Computed values

Compound; System; Functional; Remark; Energy of the solute at its most stable segregation site minus that on a substitutional site in bulk NiSi [eV]
Ti substitution for Ni at the (111) TB in MnP-type NiSi; area per solute atom of 1.14 nm²; DFT-PBEsol; not checked against measurements; -1.46